Computed values

Crystal  Symmetry  Method  Transport spin polarisation [%]
Cs3F9K2Y  P-3m1, no. 164  r2SCAN  -100
Ca3Mg2Ni2As4  P-3m1  r2SCAN  -14